Calculated properties

EAM (force field) predicts that CoNi3Pt4 (space group I4/mmm) has a transverse speed of sound in a polycrystal of 1.882 km/s and an elastic Debye temperature of 271.1 K.
MACE-MPA-0 (machine-learned potential) predicts that La$_3$ScCo$_4$Ge$_2$Si$_2$ (space group #107) (remark: doubtful: it relaxed to a cell whose proportions differ from the given one's by over 8%) has a transverse speed of sound in a polycrystal of 2.286 km/s and an elastic Debye temperature of 282.9 K.
PET-OMAD-S (machine-learned potential) predicts that NbMo3As6 (space group Cm) has a transverse speed of sound in a polycrystal of 3.020 km/s and an elastic Debye temperature of 386.0 K.
SevenNet-0 (machine-learned potential) predicts that Co$_4$Se$_7$S (space group #146) has a transverse speed of sound in a polycrystal of 2.477 km/s and an elastic Debye temperature of 325.7 K.
PET-OMat-S (machine-learned potential) gives Fe$_2$Pd$_3$Ni$_7$ (space group #65) a transverse speed of sound in a polycrystal of 2.810 km/s and an elastic Debye temperature of 404.8 K.
MACE-MPA-0+D3(BJ) (machine-learned potential) gives CdPb$_3$Ta$_4$O$_{14}$ (space group #166) a transverse speed of sound in a polycrystal of 3.022 km/s and an elastic Debye temperature of 418.2 K.
PET-OMat-S (machine-learned potential) predicts that Y6Ni2Li3CuAl6 (space group P-6) has a transverse speed of sound in a polycrystal of 2.663 km/s and an elastic Debye temperature of 326.6 K.
MACE-MPA-0 (machine-learned potential) gives Sc$_2$CoRh$_3$Sn$_2$ (space group #69) a transverse speed of sound in a polycrystal of 2.411 km/s and an elastic Debye temperature of 317.2 K.